Calculated properties

With HSE06, we obtain for a lanthanum-for-hafnium substitution neighboring a tantalum-for-hafnium substitution (LaHf–TaHf) in monoclinic hafnium dioxide [P2_1/c] (charge -1, spin 1/2, about C1 symmetry, nucleus: O with 1 Hf at 2.01 Å, 1 Ta at 2.02 Å and 1 La at 2.40 Å, 2.02 Å from the atom with the most spin) a ¹⁷O A_iso of 4.68 MHz, a ¹⁷O dipolar hyperfine coupling T (A∥ = a_iso + 2T) of -3.82 MHz, a ¹⁷O quadrupolar coupling constant CQ of -2.21 MHz, a quadrupolar asymmetry parameter ηQ of 0.75, a ∫(ρ↑ − ρ↓) dV over the atom's Voronoi cell of 0.040 electrons and an atomic s spin population ρs (PAW sphere) of -0.001 electrons. Calculations on an aluminum-for-gallium substitution neighboring an iron-for-gallium substitution (AlGa–FeGa) in β-gallia [C2/m] (charge 0, spin 5/2, on the Ga site with 6 O at a mean 2.00 Å and the Ga site with 6 O at a mean 2.00 Å, about C1 symmetry, nucleus: O with 2 Ga at 1.83 Å and 1 Fe at 1.96 Å, 1.96 Å from the atom with the most spin) with r2SCAN on HSE06 geometries (remark: in a test radical the isotropic part was over 25% off the all-electron value) yield a ¹⁷O A_iso of -18.1 MHz and a ¹⁷O dipolar hyperfine coupling T (A∥ = a_iso + 2T) of -1.85 MHz. Calculations on a germanium-for-aluminum substitution neighboring a zirconium-for-aluminum substitution (GeAl–ZrAl) in alpha-aluminium oxide [R-3c] (charge +1, spin 1/2, about C3 symmetry, nucleus: O with 2 Al at 1.82 to 1.83 Å and 1 Zr at 2.08 Å, 2.34 Å from the atom with the most spin, mean of 3 alike) with r2SCAN on HSE06 geometries (remark: this charge is never the stable one; in a test radical the isotropic part was over 25% off the all-electron value) yield a ¹⁷O A_iso of -77.9 MHz and a ¹⁷O dipolar hyperfine coupling T (A∥ = a_iso + 2T) of -19.9 MHz. Calculations on a carbon-for-silicon substitution neighboring lithium at an interstitial site (C_Si–Li_i) in α-quartz silicon(IV) oxide (charge 0, spin 1/2, about C1 symmetry, nucleus: O with 1 C at 1.32 Å and 1 Si at 1.61 Å, 1.32 Å from the atom with the most spin) with PBEsol on HSE06 geometries yield a ¹⁷O A_iso of -50.5 MHz, a ¹⁷O dipolar hyperfine coupling T (A∥ = a_iso + 2T) of -16.6 MHz, a ¹⁷O quadrupolar coupling constant CQ of -9.92 MHz and a ∫(ρ↑ − ρ↓) dV over the atom's Voronoi cell of 0.103 electrons. With r2SCAN on HSE06 geometries, we obtain for a chromium-for-tin substitution (CrSn) in cassiterite (tin(IV) oxide) (charge -1, spin 3/2, about D2h symmetry, nucleus: O with 1 Cr at 2.02 Å and 2 Sn at 2.04 Å, 2.02 Å from the atom with the most spin, mean of 2 alike) (remark: in a test radical the isotropic part was over 25% off the all-electron value) a ¹⁷O A_iso of 2.02 MHz and a ¹⁷O dipolar hyperfine coupling T (A∥ = a_iso + 2T) of -0.92 MHz. Calculations on C on O's site next to Mg on Zr's site in monoclinic ZrO2 [P21/c] (charge -1, spin 1/2, on the O site with 3 Zr at a mean 2.09 Å, about C1 symmetry, nucleus: O with 4 Zr at 2.05 to 2.28 Å, 2.59 Å from the atom with the most spin) with PBEsol on HSE06 geometries (remark: this charge is never the stable one) yield a ¹⁷O A_iso of -11.4 MHz, a ¹⁷O dipolar hyperfine coupling T (A∥ = a_iso + 2T) of -3.33 MHz, a ¹⁷O quadrupolar coupling constant CQ of -1.03 MHz and a ∫(ρ↑ − ρ↓) dV over the atom's Voronoi cell of 0.023 electrons. Calculations on a nitrogen-for-oxygen substitution neighboring an yttrium-for-hafnium substitution (NO–YHf) in hafnium zirconate [Pc] (polar orthorhombic phase, Hf and Zr in alternate (001) planes, charge +3, spin 1/2, on the O site with 2 Hf and 1 Zr at a mean 2.11 Å, about C1 symmetry, nucleus: O with 1 N at 1.35 Å, 1 Hf at 2.23 Å, 1 Zr at 2.34 Å and 1 Y at 2.45 Å, 1.35 Å from the atom with the most spin) with r2SCAN on HSE06 geometries (remark: in a test radical the isotropic part was over 25% off the all-electron value) yield a ¹⁷O A_iso of -23.4 MHz and a ¹⁷O dipolar hyperfine coupling T (A∥ = a_iso + 2T) of -23.9 MHz. Calculations on a germanium-for-lanthanum substitution neighboring a lanthanum monovacancy (GeLa–VLa) in A-lanthanum(III) oxide (charge -1, spin 1/2, about C1 symmetry, nucleus: O with 5 La at 2.59 to 2.88 Å and 3 O at 2.66 to 2.97 Å, with the most spin) with HSE06 (remark: this charge is never the stable one) yield a ¹⁷O A_iso of -45.4 MHz, a ¹⁷O dipolar hyperfine coupling T (A∥ = a_iso + 2T) of -123 MHz, a ¹⁷O quadrupolar coupling constant CQ of -14.9 MHz, a quadrupolar asymmetry parameter ηQ of 0.02, a ∫(ρ↑ − ρ↓) dV over the atom's Voronoi cell of 0.844 electrons and an atomic s spin population ρs (PAW sphere) of 0.012 electrons. Calculations on an oxygen divacancy (VO–VO) in zircon-type ZrSiO4 (charge -1, spin 1/2, about C2 symmetry, nucleus: O with 1 Si at 1.68 Å and 2 Zr at 2.16 to 2.21 Å, 4.41 Å from the atom with the most spin, mean of 2 alike) with DD-PBE0 on HSE06 geometries (remark: this charge is never the stable one) yield a ¹⁷O A_iso of 2.65 MHz, a ¹⁷O dipolar hyperfine coupling T (A∥ = a_iso + 2T) of 0.37 MHz, a ¹⁷O quadrupolar coupling constant CQ of -2.56 MHz and a ∫(ρ↑ − ρ↓) dV over the atom's Voronoi cell of -0.002 electrons. Calculations on a palladium-for-titanium substitution (PdTi) in rutile (titanium(IV) oxide) (charge -2, spin 1, about D2h symmetry, nucleus: O with 3 Ti at 1.95 to 1.96 Å, 4.55 Å from the atom with the most spin, mean of 2 alike) with r2SCAN on HSE06 geometries (remark: in a test radical the isotropic part was over 25% off the all-electron value) yield a ¹⁷O A_iso of -1.08 MHz and a ¹⁷O dipolar hyperfine coupling T (A∥ = a_iso + 2T) of -0.49 MHz. Calculations on a zinc-for-titanium substitution (ZnTi) in antiferrodistortive strontium titanium oxide (charge -1, spin 1/2, about C1 symmetry, nucleus: O with 2 Ti at 1.98 to 2.10 Å and 3 Sr at 2.70 to 2.80 Å, 2.34 Å from the atom with the most spin) with r2SCAN on HSE06 geometries (remark: this charge is never the stable one; some of the distortion may be the host's own; in a test radical the isotropic part was over 25% off the all-electron value) yield a ¹⁷O A_iso of -62.8 MHz and a ¹⁷O dipolar hyperfine coupling T (A∥ = a_iso + 2T) of -60.7 MHz. With DD-PBE0 on HSE06 geometries, we obtain for a boron-for-magnesium substitution neighboring a nitrogen-for-oxygen substitution (BMg–NO) in magnesium monoxide (charge +1, spin 1/2, about Cs symmetry, nucleus: O with 1 B at 1.41 Å and 4 Mg at 2.16 to 2.25 Å, 2.44 Å from the atom with the most spin, mean of 2 alike) (remark: this charge is never the stable one) a ¹⁷O A_iso of -6.63 MHz, a ¹⁷O dipolar hyperfine coupling T (A∥ = a_iso + 2T) of -6.47 MHz, a ¹⁷O quadrupolar coupling constant CQ of -4.14 MHz and a ∫(ρ↑ − ρ↓) dV over the atom's Voronoi cell of 0.033 electrons. Calculations on a silicon-on-hafnium antisite defect neighboring hydrogen at an interstitial site (Si_Hf–H_i) in hafnon (hafnium(IV) silicate) (charge 0, spin 1/2, about C1 symmetry, nucleus: O with 1 Si at 1.61 Å and 1 Hf at 2.15 Å, 2.54 Å from the atom with the most spin) with DD-PBE0 on HSE06 geometries (remark: this charge is never the stable one) yield a ¹⁷O A_iso of -78.0 MHz, a ¹⁷O dipolar hyperfine coupling T (A∥ = a_iso + 2T) of -7.78 MHz and a ∫(ρ↑ − ρ↓) dV over the atom's Voronoi cell of 0.058 electrons. Calculations on a fluorine-for-oxygen substitution neighboring a hafnium-for-yttrium substitution (FO–HfY) in cubic yttrium(III) oxide [Ia-3] (charge -2, spin 1, on the Y site with 6 O at a mean 2.28 Å, about C1 symmetry, nucleus: O with 4 Y at 2.21 to 2.32 Å, 2.23 Å from the atom with the most spin) with r2SCAN on HSE06 geometries (remark: in a test radical the isotropic part was over 25% off the all-electron value) yield a ¹⁷O A_iso of -9.38 MHz and a ¹⁷O dipolar hyperfine coupling T (A∥ = a_iso + 2T) of -2.06 MHz. Calculations on a hafnium-for-germanium substitution neighboring a nitrogen-for-oxygen substitution (HfGe–NO) in alpha-quartz germanium oxide (charge +1, spin 1, about C1 symmetry, nucleus: O with 2 Ge at 1.74 Å, 3.04 Å from the atom with the most spin) with HSE06 yield a ¹⁷O A_iso of -3.95 MHz, a ¹⁷O dipolar hyperfine coupling T (A∥ = a_iso + 2T) of -1.13 MHz, a ¹⁷O quadrupolar coupling constant CQ of -7.41 MHz, a quadrupolar asymmetry parameter ηQ of 0.68, a ∫(ρ↑ − ρ↓) dV over the atom's Voronoi cell of 0.012 electrons and an atomic s spin population ρs (PAW sphere) of 0.001 electrons. Calculations on an oxygen-for-nitrogen substitution neighboring an oxygen-for-nitrogen substitution (ON–ON) in aluminium nitride (charge +1, spin 1/2, about Cs symmetry, nucleus: O with 4 Al at 1.87 to 2.00 Å, part of the defect, 2.0 Å from the atom with the most spin, mean of 2 alike) with PBEsol on HSE06 geometries (remark: this charge is never the stable one) yield a ¹⁷O A_iso of -182 MHz, a ¹⁷O dipolar hyperfine coupling T (A∥ = a_iso + 2T) of -8.11 MHz, a ¹⁷O quadrupolar coupling constant CQ of -0.47 MHz and a ∫(ρ↑ − ρ↓) dV over the atom's Voronoi cell of 0.090 electrons.